* a-SiO₂ with a surface OH coverage of 4.1 per nm², (cyclopentadienyl)tris(dimethylamido)hafnium adsorbed on a full inhibitor layer of 2,2,6,6-tetramethyl-3,5-heptanedione (enol) (bound by Hthd + OH* → C11H19O2* + H2O; 1.4 per nm²), less one molecule per cell,, simulation cell cross-section 1.45 nm²: transition-state theory on r2SCAN+rVV10 (remark: not checked against measurements; one patch of a glass that a learned potential made; the slab has a lower form; with estimated vibrations) Arrhenius activation energy Ea,des for desorption of the intact molecule, T = 250 °C 0.93 eV, log10 of the frequency factor for molecular desorption in s⁻¹ at 250 °C 19.1, log10 k_des (k_des in s⁻¹) for desorption of the intact molecule at 150 °C 7.9, log10 k_des (k_des in s⁻¹) for desorption of the intact molecule at 250 °C 10.1, log10 k_des (k_des in s⁻¹) for desorption of the intact molecule at 350 °C 11.5